Computed values

The band of the Hf-N stretch of N bonded to two C and Hf (mixed with the rock of CH3 bonded to N; symmetric N-C stretch of CH3 bonded to N; one mode per cell) at the reacting site before the step O-H* + (O)2Hf(C5H5)(NMe2)* → (O)3Hf(C5H5)* + HNMe2 (earlier: HfCp(NMe2)3 binds at O-H and loses NMe2 as HNMe2, then the grafted group loses NMe2 as HNMe2 to another O-H) on a-SiO₂ terminated by OH at an areal density of 4.1 nm⁻² (lateral cell size 1.5 nm²) was studied in rev-vdW-DF2 (remark: such values missed their lab check in r2SCAN+rVV10; one small patch, and a learned potential made the glass), where its ω_harm equals 535 cm⁻¹.